crystal, space group, system, functional, result
Hf2GeO6, "C2/c, no. 15", -, r2SCAN, net spin moment 0.00 μB/atom
Rb4Sr4BiV3O16, "P1, no. 1", -, r2SCAN, net spin moment 0.00 μB/atom
In8Ga7SbP16, R3m, -, r²SCANh, E_f -0.34 eV atom⁻¹
Fe4Pd4B, I4/mmm, -, r2SCAN, calculated density 9.18 g cm⁻³; decomposition energy (negative if stable) 181 meV atom⁻¹; cohesive energy of the solid 4.58 eV atom⁻¹; electronic density of states at the Fermi level N(EF) 0.59 per eV per atom
hafnium tin oxide (Hf2SnO5), "Pca2_1, no. 29", -, HSE06, calculated min. direct gap 3.29 eV; calculated band-gap energy (incl. SOC) 3.06 eV
ZrBiPo2, "I4/mcm, no. 140", treated as non-magnetic, r²SCAN+D4, average volume per atom 30.6 Å³ per atom
Mo3CoPt2, Pmma, -, PBEsol, net spin moment 0.00 μB/atom
WZ aluminum arsenide, -, H in an interstitial position (H_i), "the study of a defect (r²SCAN, against HSE06's band edges)", ΔEf of the defect at midgap under optimal growth conditions for its formation 1.91 eV
LiInSeS, "Pmc2_1, no. 26", -, r2SCAN, incompressibility 36 GPa
manganese tin oxide (Mn6SnO8), "Fm-3m, no. 225", -, r2SCAN, maximum local magnetic moment 4.21 μ_B; μ_0M_s 0.00 T; energetic preference for ferromagnetism over the lowest-lying alternative ordering -90 meV per magnetic atom
Rh2SnAs, P21/m, (011) surface, RPBE, H adsorption energy (RPBE) -0.24 eV
Lu3CuSiSe7, "P6_3, no. 173", -, r2SCAN, shear modulus μ 28 GPa; Young's modulus of elasticity 72 GPa